Computed values

orthorhombic Eu2ReH7 (space group Fmm2, orthorhombic) / r2SCAN+U, with Eu²⁺ and U = 5 eV / lowest-lying empty 4f level position calculated with r2SCAN + Hubbard U 9.9 eV / position of the highest occupied 4f level (r2SCAN+U) -0.6 eV
monoclinic Eu2BrClF2 (space group P21/m, monoclinic) / r2SCAN+U, with Eu²⁺ and U = 5 eV / lowest-lying empty 4f level position calculated with r2SCAN + Hubbard U 12.7 eV / position of the highest occupied 4f level (r2SCAN+U) 2.1 eV
hexagonal EuF2 (space group P63mc, hexagonal) / r2SCAN+U, with Eu²⁺ and U = 5 eV / lowest-lying empty 4f level position calculated with r2SCAN + Hubbard U 15.1 eV / position of the highest occupied 4f level (r2SCAN+U) 4.4 eV
matlockite-type EuIF / r2SCAN+U, with Eu²⁺ and U = 5 eV / lowest-lying empty 4f level position calculated with r2SCAN + Hubbard U 11.5 eV / position of the highest occupied 4f level (r2SCAN+U) 0.9 eV
SrEuS2 (space group R-3m) / r2SCAN+U, with Eu²⁺ and U = 5 eV / lowest-lying empty 4f level position calculated with r2SCAN + Hubbard U 11.2 eV / position of the highest occupied 4f level (r2SCAN+U) 0.9 eV
trigonal Eu2AtF3 (space group P-3m1, trigonal) / r2SCAN+U, with Eu²⁺ and U = 5 eV / lowest-lying empty 4f level position calculated with r2SCAN + Hubbard U 11.5 eV / position of the highest occupied 4f level (r2SCAN+U) 0.7 eV
tetragonal CaEu2H4Br2 (space group I4/mmm, tetragonal) / r2SCAN+U, with Eu²⁺ and U = 5 eV / lowest-lying empty 4f level position calculated with r2SCAN + Hubbard U 10.9 eV / position of the highest occupied 4f level (r2SCAN+U) 0.6 eV
cubic LiEuAlF6 (space group F-43m, cubic) / r2SCAN+U, with Eu²⁺ and U = 5 eV / lowest-lying empty 4f level position calculated with r2SCAN + Hubbard U 14.8 eV / position of the highest occupied 4f level (r2SCAN+U) 3.8 eV
Eu(OH)2 (space group P-3m1) / r2SCAN+U, with Eu²⁺ and U = 5 eV / lowest-lying empty 4f level position calculated with r2SCAN + Hubbard U 13.5 eV / position of the highest occupied 4f level (r2SCAN+U) 2.9 eV
EuBeCl4 (space group I41/amd) / r2SCAN+U, with Eu²⁺ and U = 5 eV / lowest-lying empty 4f level position calculated with r2SCAN + Hubbard U 12.1 eV / position of the highest occupied 4f level (r2SCAN+U) 1.6 eV
tetragonal Eu2IF3 (space group P4/nmm, tetragonal) / r2SCAN+U, with Eu²⁺ and U = 5 eV / lowest-lying empty 4f level position calculated with r2SCAN + Hubbard U 11.7 eV / position of the highest occupied 4f level (r2SCAN+U) 1.3 eV
orthorhombic EuNiCu (space group Imma, orthorhombic) / r2SCAN+U, with Eu²⁺ and U = 5 eV / lowest-lying empty 4f level position calculated with r2SCAN + Hubbard U 8.0 eV / position of the highest occupied 4f level (r2SCAN+U) -1.5 eV